DFT results

Compound  Symmetry  System  Functional  Remark  Magnetic moment per atom [μB per atom]  expt.
FeAs  Fm-3m  -  MS2  not the ground state  1.23  -
K4NiAs2  Cmcm  -  GGA-PBE  -  0.00  -
Fe₂O₆PbSn  P4/mmm  -  r²SCAN  -  0.79  -
layered perovskite O₄RuSr₂  -  +2% uniaxial strain along [100]  GGA-PBE  -  0.06  -
CrH₂InO₄  Pm  -  r²SCAN  -  0.38  -
Mn₃NPt  R3̄m  +2% biaxial strain in the (10-10) plane  DFT-LDA  -  0.00  -
AsMnNa  P4/nmm  +6.75% shear strain between [110] and [001]  GGA-PBE  -  0.00  -
MnZnAsF  P3m1  at 6 GPa  GGA-PBE  -  1.15  -
Co₃F₁₂Rb₄Zn  Cmmm  -  PBE+U  -  0.15  -
Al₄CoNi₂Pt  P4/mmm  on the lattice of Ru2CoPtAl4  WC  -  0.05  -
CLa₆Mg₁₅Mn₈  Fm3̄m  -  GGA-PBE  -  0.00  -
Mg3FeSi2O8  Pmc21  -  PBE+U  -  0.29  -
AlBi₂FeO₆  Pmm2  +2% biaxial strain in the (001) plane  DFT-LDA  not the ground state  0.50  -
CrF₃Tl  P4/mmm  on the lattice of KCrF3  GGA-PBEsol  -  0.80  -
CoMnO₃  R3̄  -  SCAN  -  0.00  saturation moment per atom = 0.14 μB (ilmenite, approximate, per formula unit)
Al₂Bi₃FeO₉  P4/mmm  -  GGA-PBE  -  0.16  -
Ca2RuO4  Cmce  +2% biaxial strain in the (001) plane, other dimensions held  r²SCAN  -  0.29  -
MnZn₃  P6₃/mmc  +2% uniaxial strain along [1-100], other dimensions held  GGA-PBEsol  -  0.75  -
F₆K₃Mo  Fm3̄m  at 5 GPa  GGA-PBEsol  -  0.30  -
MnFe7N2  P4/mmm  -  GGA-PBE  -  2.05  -
MnNi₆Pt  Fm3̄m  +2.25% uniaxial strain along [001]  GGA-PBEsol  -  0.92  -
Nd₂O₆TiZn  P4/mmm  at 15 GPa  GGA-PBEsol  -  0.63  -
ReS₃SeTi  P3m1  -  GGA-PBE  doubtful: the smearing may have much effect on the result  0.00  -
CoRh₂Si₄  Pnma  -  GGA-PBE  -  0.00  -